First-principles data

| Crystal | Case | Theory | Remark | IR intensity per cell with the field normal to the surface [km/mol] |
|---|---|---|---|---|
| a-SiO₂ (4.1 OH/nm²) | band of the O-H stretch of weakly hydrogen-bonded OH bonded to Si (one mode per cell) at the reacting site after the step O-H* + O-Si(nPr)Cl2* → (O)2Si(nPr)Cl* + HCl (earlier: Si(nPr)Cl3 binds at O-H and loses Cl as HCl), cell area 1.5 nm² | DFT-PBEsol | not checked against measurements; one small patch, and a learned potential made the glass; the product may have lower forms | 90 |
| (2×1)-reconstructed Si(100) surface with each dimer atom capped by a single H | band of the skeletal bend at CH bonded to two C and Si (mixed with the skeletal bend at CH bonded to two C; the higher in wavenumber of 2 such; one mode per cell) at the reacting site after the step Si-H* + CoCp2 → Si-C5H5* + CoH(C5H5), cell area 1.2 nm² | r2SCAN+rVV10 | not checked against measurements; the product may have lower forms | 0.2 |
| (0001)-oriented β-Si₃N₄ with 6.0 NH₂ and 6.0 NH surface species per nm² | band of the N-H stretch of hydrogen-bonded NH2 bonded to Hf and Si (the higher in wavenumber of 2 such; one mode per cell) at the reacting site before the step N-HfCl2(NH2)* + NH3 → N-HfCl(NH2)2* + HCl (earlier: HfCl4 binds at N-H and loses Cl as HCl, then NH3 replaces the grafted group's Cl with NH2, releasing HCl), cell area 1.5 nm² | r2SCAN+rVV10 | not checked against measurements | 34 |